Calculated properties

OH-functionalized amorphous SiO2 at 4.1 OH/nm², etch step (*O)3SiF + COF2(g) → (*O)2SiF2 + *OCOF (COF2 breaking the Si-O back bond), at the silicon atom that originally has one 1.58 Å Si-F bond and 1.60, 1.61 and 1.63 Å Si-O bonds, losing the 1.63 Å bond, 1.45 nm² per cell
functional: HSE06-D3(BJ)//r2SCAN+rVV10 with a CCSD(T) cluster correction
remark: r2SCAN+rVV10 missed its lab check on barriers; one patch of a glass that a learned potential made; one site of one small amorphous model; the reference surface relaxed to a lower form; the surface is metastable, as it has a lower form
activation barrier (from the adsorbed state): 2.17 eV
transition-state energy (relative to the separated reactants): 1.75 eV
reverse barrier: 3.45 eV
overall barrier (largest rise from any state to a later one): 2.17 eV

fragmentation of surface-bound CH3C into surface-bound CH3 and a carbon adatom on the nickel-terminated (100) face of delta-Ni2Si (axes chosen so that b < a < c)
functional: r2SCAN+rVV10//rev-vdW-DF2
remark: not checked against measurements
reaction energy (each species adsorbed separately): 0.70 eV

Re(0001) (clean surface), surface Re atom (bonded to 9 Re; level with the surface's top heavy atom; one of 16 alike)
functional: PBEsol ΔSCF on r2SCAN+rVV10 geometries
core-level Re 4f7/2 binding energy (from the Fermi level, calibrated to one measured line): 40.22 eV
core-level Re 4f7/2 binding-energy shift (relative to the substrate's own line): -0.22 eV

dissociative ionization of gas-phase CoOBr2 by electron impact to give CoBr2⁺ + O + 2e⁻
functional: B2GP-PLYP-D3(BJ)//ωB97X-D3(BJ)
remark: not checked against measurements; a ground state's spin is unsure
thermochemical threshold energy at 0 K: 11.19 eV

NH-covered Co(0001), supercell area of 0.85 nm²
functional: RPBE//rev-vdW-DF2
remark: not checked against measurements; lies above a mixture of thinner and denser layers in rev-vdW-DF2
mean formation energy per adsorbate (10.6 per nm², against NH3(g) and H2(g)): 0.56 eV

gaseous PdF2, name: palladium difluoride
functional: ωB97X-D3(BJ)
remark: a ground state's spin is unsure
zero-point energy: 0.088 eV

reaction Ru(MeCp)2(g) + 5 H2(g) → Ru(s) + 6 C2H4(g)
functional: RPBE//rev-vdW-DF2
remark: this method missed its lab check, putting depositions too far uphill
electronic reaction energy: 0.23 eV
reaction free energy with each gas at 1 bar (200 °C): -0.16 eV
reaction free energy with each gas at 1 bar (300 °C): -0.37 eV
reaction free energy with each gas at 1 bar (400 °C): -0.55 eV

c-boron arsenide, Be-for-B substitution, each chemical potential set to the energy per atom of the pure element
functional: rev-vdW-DF2 with HSE06 band edges
remark: not checked against measurements
formation energy with Fermi level in mid gap: -0.14 eV
most stable charge with Fermi level in mid gap: -1 e